scheelite LuNbO4 (I41/a) was studied in r²SCAN, where its theoretical minimum direct band gap equals 4.298 eV.